{"formula": "the second intermediate in the aqueous oxidation of the Ga-As bond of Ga(OH)2(H2O)-AsH2 (a cluster model of GaAs) by HO2⁻", "case": "3 further explicit waters, etchant at 1 mol/L, multistep oxidation; at this point: with the bond whole and no new group other than water on the metal after the oxidant has split", "xc": "B3LYP-D4/C-PCM", "interatomic distance r(Ga-As) for the bond to the departing group [angstrom]": 2.495}